{"compound": "OsHf7O16", "space_group": "P1, triclinic", "method": "HSE", "computed fundamental gap including spin–orbit effects [eV]": 2.71}
{"compound": "Y2Al25N27", "space_group": "Imm2", "method": "HSE", "computed fundamental gap including spin–orbit effects [eV]": 3.86}